Formula; Space group; Theory; Remark; Result
Mn2FeP2; P-4m2; r2SCAN; -; "maximum local magnetic moment 3.00 Bohr magnetons; Js 0.72 T; magnitude of the spin polarization at the Fermi level 39 %; ferromagnetic stabilization energy relative to the lowest competing magnetic order -36 meV per magnetic atom"
MgCoH2; P4/mmm; r2SCAN; -; "maximum local magnetic moment 0.90 Bohr magnetons; Js 0.00 T; magnitude of the spin polarization at the Fermi level 0.0 %; ferromagnetic stabilization energy relative to the lowest competing magnetic order -27 meV per magnetic atom"
NiScO3; R3; r²SCAN+U; -; "maximum local magnetic moment 1.57 Bohr magnetons; Js 0.23 T; ferromagnetic stabilization energy relative to the lowest competing magnetic order 12 meV per magnetic atom"
SrCa4; P63/mmc; r²SCAN+rVV10; -; "maximum local magnetic moment 0.10 Bohr magnetons; Js 0.03 T; magnitude of the spin polarization at the Fermi level 32 %; ferromagnetic stabilization energy relative to the lowest competing magnetic order 13 meV per magnetic atom"
Ca2CuFeO6; R-3; r²SCAN+U; -; "maximum local magnetic moment 3.04 Bohr magnetons; Js 0.00 T; ferromagnetic stabilization energy relative to the lowest competing magnetic order -17 meV per magnetic atom"
PaH2; Fm-3m; PBEsol; -; "maximum local magnetic moment 0.51 Bohr magnetons; Js 0.30 T; magnitude of the spin polarization at the Fermi level 81 %; ferromagnetic stabilization energy relative to the lowest competing magnetic order 16 meV per magnetic atom"
Mn3SeS2; Immm; r²SCAN+rVV10; -; "maximum local magnetic moment 4.30 Bohr magnetons; Js 0.00 T; ferromagnetic stabilization energy relative to the lowest competing magnetic order -117 meV per magnetic atom"
CrP4; C2/c; r2SCAN; -; "maximum local magnetic moment 1.54 Bohr magnetons; Js 0.00 T; magnitude of the spin polarization at the Fermi level 0.0 %; ferromagnetic stabilization energy relative to the lowest competing magnetic order -5 meV per magnetic atom"
NiCr2Se2S2; C2/m; r2SCAN; -; "maximum local magnetic moment 2.81 Bohr magnetons; Js 0.00 T; ferromagnetic stabilization energy relative to the lowest competing magnetic order -19 meV per magnetic atom"
Th2SnTe; Fm-3m; r2SCAN; -; "maximum local magnetic moment 0.36 Bohr magnetons; Js 0.14 T; magnitude of the spin polarization at the Fermi level 4 %; ferromagnetic stabilization energy relative to the lowest competing magnetic order 14 meV per magnetic atom"
TcBe3; Pm-3m; PBE; -; "maximum local magnetic moment 0.19 Bohr magnetons; Js 0.07 T; magnitude of the spin polarization at the Fermi level 52 %; ferromagnetic stabilization energy relative to the lowest competing magnetic order 3 meV per magnetic atom"
CuBeF4; P21/c; r²SCAN+rVV10; the magnetic order is undecided; "maximum local magnetic moment 0.79 Bohr magnetons; Js 0.00 T; ferromagnetic stabilization energy relative to the lowest competing magnetic order -0.6 meV per magnetic atom"
HfTiPd4Pt2; I4/mmm; r2SCAN; -; "maximum local magnetic moment 0.21 Bohr magnetons; Js 0.00 T; magnitude of the spin polarization at the Fermi level 0.0 %; ferromagnetic stabilization energy relative to the lowest competing magnetic order -0.6 meV per magnetic atom"
CoMoN2; P63/mmc; r2SCAN; -; "maximum local magnetic moment 2.26 Bohr magnetons; Js 0.00 T; ferromagnetic stabilization energy relative to the lowest competing magnetic order -79 meV per magnetic atom"
BaTbMn2O5; P4/mmm; r2SCAN; 4f moments left out; "maximum local magnetic moment 3.54 Bohr magnetons; Js 0.00 T; magnitude of the spin polarization at the Fermi level 0.0 %; ferromagnetic stabilization energy relative to the lowest competing magnetic order -135 meV per magnetic atom"
LiN3; R-3m; r2SCAN; -; "maximum local magnetic moment 0.08 Bohr magnetons; Js 0.14 T; magnitude of the spin polarization at the Fermi level 65 %; ferromagnetic stabilization energy relative to the lowest competing magnetic order 6 meV per magnetic atom"
YTc2Si2; I4/mmm; r2SCAN; the magnetic order is undecided; "maximum local magnetic moment 0.23 Bohr magnetons; Js 0.07 T; magnitude of the spin polarization at the Fermi level 24 %; ferromagnetic stabilization energy relative to the lowest competing magnetic order 1 meV per magnetic atom"
NbMnGe; Pnma; r2SCAN; the magnetic order is undecided; "maximum local magnetic moment 2.79 Bohr magnetons; Js 0.60 T; magnitude of the spin polarization at the Fermi level 11 %; ferromagnetic stabilization energy relative to the lowest competing magnetic order 1 meV per magnetic atom"
NaSr4TlN2; R-3m; r²SCAN+rVV10; -; "maximum local magnetic moment 0.24 Bohr magnetons; Js 0.00 T; magnitude of the spin polarization at the Fermi level 0.0 %; ferromagnetic stabilization energy relative to the lowest competing magnetic order -41 meV per magnetic atom"
CaMnHgP2; P21/m; r²SCAN+rVV10; -; "maximum local magnetic moment 3.86 Bohr magnetons; Js 0.00 T; ferromagnetic stabilization energy relative to the lowest competing magnetic order -293.6 meV per magnetic atom"
Ba2AgO; Cmme; r²SCAN+rVV10; -; "maximum local magnetic moment 0.03 Bohr magnetons; Js 0.04 T; magnitude of the spin polarization at the Fermi level 11 %"
Gd2NpO6; Immm; r2SCAN; the magnetic order is undecided; "maximum local magnetic moment 6.86 Bohr magnetons; Js 1.51 T; ferromagnetic stabilization energy relative to the lowest competing magnetic order 0.0 meV per magnetic atom"
TaS2; P63/mmc; r2SCAN; the magnetic order is undecided; "maximum local magnetic moment 0.33 Bohr magnetons; Js 0.14 T; magnitude of the spin polarization at the Fermi level 55 %; ferromagnetic stabilization energy relative to the lowest competing magnetic order 1 meV per magnetic atom"
Mg2CrB6; P6/mmm; r2SCAN; -; "maximum local magnetic moment 2.24 Bohr magnetons; Js 0.00 T; magnitude of the spin polarization at the Fermi level 0.0 %; ferromagnetic stabilization energy relative to the lowest competing magnetic order -76 meV per magnetic atom"
NaIr2O6; P-31m; PBEsol; -; "maximum local magnetic moment 0.15 Bohr magnetons; Js 0.00 T; magnitude of the spin polarization at the Fermi level 0.0 %; ferromagnetic stabilization energy relative to the lowest competing magnetic order -5 meV per magnetic atom"
Tl2FeIF4; Amm2; r2SCAN; -; "maximum local magnetic moment 3.90 Bohr magnetons; Js 0.00 T; ferromagnetic stabilization energy relative to the lowest competing magnetic order -120 meV per magnetic atom"
CaN2; I4/mmm; r²SCAN+rVV10; -; "maximum local magnetic moment 0.25 Bohr magnetons; Js 0.00 T; magnitude of the spin polarization at the Fermi level 0.0 %; ferromagnetic stabilization energy relative to the lowest competing magnetic order -38 meV per magnetic atom"
LaBe2Al; R3m; r2SCAN; -; "maximum local magnetic moment 0.06 Bohr magnetons; Js 0.03 T; magnitude of the spin polarization at the Fermi level 35 %"
CaMnPH; P4/nmm; r2SCAN; -; "maximum local magnetic moment 3.57 Bohr magnetons; Js 0.00 T; ferromagnetic stabilization energy relative to the lowest competing magnetic order -481 meV per magnetic atom"
Fe3Pt2Ga; Cmmm; r²SCAN+rVV10; -; "maximum local magnetic moment 3.07 Bohr magnetons; Js 1.34 T; magnitude of the spin polarization at the Fermi level 27 %; ferromagnetic stabilization energy relative to the lowest competing magnetic order 67 meV per magnetic atom"
NaIrO3; R-3c; r2SCAN; the magnetic order is undecided; "maximum local magnetic moment 0.48 Bohr magnetons; Js 0.00 T; magnitude of the spin polarization at the Fermi level 0.0 %"
BaCo2P2; I4/mmm; PBEsol; the magnetic order is undecided; "maximum local magnetic moment 0.23 Bohr magnetons; Js 0.07 T; magnitude of the spin polarization at the Fermi level 27 %; ferromagnetic stabilization energy relative to the lowest competing magnetic order 0.0 meV per magnetic atom"